Simulation summary

## titanium rhodium silicide (Ti2RhSi2) in C2/m
HSE results
computed band gap E_g: 0.00 eV

## In3Se2S2 in Imma
r²SCAN results
computed band gap E_g: 0.00 eV

## vanadium cobalt arsenide (VCoAs), film, in (110) orientation,, about 8 Å thick (on the ordered crystal's own axes), with Ir for the outermost Co
HSE results
computed band gap E_g: 0.58 eV

## hafnium vanadium aluminum carbide (Hf3VAl2C2) in P3m1
HSE results
computed band gap E_g: 0.00 eV

## Rh2NiAl4 in R-3m, (11-20) surface, 10.3 Å film
r²SCAN results
computed band gap E_g: 0.00 eV

## orthorhombic perovskite ScAlO3
HSE results
computed band gap E_g: 6.61 eV

## Ag2Sn2Si3GeTe8 in C2/m
r²SCAN results
computed band gap E_g: 0.00 eV

## La6Pt4NiAuIn6 in P-62m
HSE results
computed band gap E_g: 0.00 eV

## magnesium mercury selenide (MgHg2Se3) in Cm
HSE results
computed band gap E_g: 0.84 eV

## Ta2WMn intermetallic in Fm-3m, (110) surface, 8.8 Å film
HSE results
computed band gap E_g: 0.00 eV

## (100)-oriented Ga4AlN3P2 surface in C2, 11.5 Å film
HISS results
computed band gap E_g: 1.41 eV

## Lu3ScH4O4Se4 in Cm
HSE results
computed band gap E_g: 2.88 eV